Calculated properties

Crystal & Space group & Functional & Result \\
\hline
monoclinic Fe7N & C2/m & r²SCAN & volume 11.1 A^3/atom \\
SnGeSe2 & Pmc21 & r2SCAN+rVV10 & max(⟨me*⟩, ⟨mh*⟩) 0.53 m₀ \\
rhombohedral CaAlSnN3 & R3m & r²SCAN & ΔEf -0.81 eV per atom \\
InGeS & R-3m & an optimally tuned hybrid (PBE-based, with a spin-orbit correction) & theoretical difference between the minimum direct gap and the fundamental gap with the optimally tuned hybrid functional 0.00 eV \\
CsRbBr6 & P21/m & r2SCAN with independent particles and HSE06's gap, at 589 nm & double refraction at 589 nm (if that is longer than the direct-gap wavelength) 0.811; refractive index at 589 nm (for photon energies below the direct gap) 2.14 \\
monoclinic ordered Sr1.5Ca0.5AgO3 & Cm & r2SCAN+rVV10 & ρ_calc 5.69 g/cc; decomposition energy ΔEd (compound minus competing phases) 38 meV atom⁻¹; cohesive energy of the solid 4.79 eV per atom; Fermi-level density of states 0.06 per eV per atom \\
orthorhombic TlF & Pbcm & HSE06 & theoretical band gap 3.71 eV \\
tetragonal HfSiSe & P4/nmm & phonons alone in PBEsol, at 300 K & electron MFP at room temperature 23.1 nm \\